- amorphous Ga-Zn mixed oxide with a molar Ga-to-Zn ratio of 1:2, O atom (bonded to 1 Ga and 3 Zn at 1.90 to 2.12 Å), pristine structure from quench run 6: LAK on r²SCAN geometries (remark: such values missed their lab check; a learned potential made the glass; the sign means little, as η is near 1) quadrupole coupling C_Q of ¹⁷O -2.65 MHz
- amorphous In-Zn mixed oxide with a molar In-to-Zn ratio of 2:1, O atom (bonded to 3 In and 1 Zn; 3.42 Å from the defect) at an O vacancy (charge +2; the missing O was bonded to 3 In; nearest metals In at 2.1 Å, In at 2.5 Å, In at 2.8 Å, Zn at 3.0 Å and Zn at 3.3 Å): LAK on r²SCAN geometries (remark: such values missed their lab check; a learned potential made the glass; includes a lasting rearrangement of the glass; the sign means little, as η is near 1) quadrupole coupling C_Q of ¹⁷O 3.03 MHz
- amorphous In-Ga-Zn oxide (In:Ga:Zn = 2:1:1), O atom (bonded to 3 In and 1 Ga; 3.44 Å from the defect) at an O vacancy with one H 2.6 Å away (charge -1; as H on metal; the missing O was bonded to 1 In, 1 Ga and 2 Zn; the metals nearest to the vacant site are Ga at 1.6 Å, In at 1.7 Å, Zn at 2.2 Å, Zn at 2.3 Å and Zn at 3.6 Å): LAK on r²SCAN geometries (remark: such values missed their lab check; a learned potential made the glass; metals trap two of the electrons, and in HSE06 such forms are almost never as stable as charge +1) quadrupole coupling C_Q of ¹⁷O -2.49 MHz
- amorphous In-Ga mixed oxide with a molar In-to-Ga ratio of 1:1, O atom (bonded to 3 In and 1 Ga; 2.53 Å from the defect) at an O vacancy (charge +2; the missing O was bonded to 3 In and 1 Ga; nearest metals In at 2.0 Å, In at 2.1 Å, Ga at 2.3 Å, In at 2.5 Å and Ga at 3.3 Å): HSE06 on r²SCAN geometries (remark: such values missed their lab check; a learned potential made the glass) quadrupole coupling C_Q of ¹⁷O -2.54 MHz
- amorphous In-Ga-Zn-O (In:Ga:Zn = 1:3:6), O atom (bonded to 2 In and 2 Zn; 3.31 Å from the defect) at an O vacancy holding one H (charge +1; as H on metal; the missing O was bonded to 3 In and 1 Zn; nearest metals In at 2.2 Å, In at 2.5 Å, Zn at 2.5 Å, In at 2.5 Å and In at 3.0 Å): r2SCAN (remark: such values missed their lab check; a learned potential made the glass) quadrupole coupling C_Q of ¹⁷O -2.67 MHz, field-gradient asymmetry η 0.73
- amorphous InGaZnO4, O atom (bonded to 2 Ga and 1 Zn; 3.71 Å from the defect) at an O vacancy holding one H (charge -1; as H on metal; the missing O was bonded to 2 Ga and 1 Zn; nearest metals Ga at 1.5 Å, Ga at 1.5 Å, Zn at 2.0 Å, Zn at 3.8 Å and In at 3.8 Å): LAK on r²SCAN geometries (remark: such values missed their lab check; a learned potential made the glass; metals trap two of the electrons, and in HSE06 such forms are almost never as stable as charge +1) quadrupole coupling C_Q of ¹⁷O 4.59 MHz
- amorphous Ga-Zn mixed oxide with a molar Ga-to-Zn ratio of 5:1, O atom (bonded to 2 Ga and 1 Zn; 3.47 Å from the defect) at an O vacancy with one H 2.2 Å away (charge -1; as H on metal; the missing O was bonded to 2 Ga and 1 Zn; the metals nearest to the vacant site are Ga at 1.4 Å, Ga at 1.6 Å, Zn at 2.4 Å, Ga at 2.7 Å and Zn at 3.1 Å): r2SCAN (remark: such values missed their lab check; a learned potential made the glass; metals trap two of the electrons; the sign means little, as η is near 1) quadrupole coupling C_Q of ¹⁷O 4.59 MHz, field-gradient asymmetry η 0.97
- amorphous In-Ga-Zn-O (In:Ga:Zn = 2:3:1), O atom (bonded to 2 In and 1 Ga at 1.84 to 2.19 Å), pristine structure from quench run 7: LAK on r²SCAN geometries (remark: such values missed their lab check; a learned potential made the glass) quadrupole coupling C_Q of ¹⁷O 5.01 MHz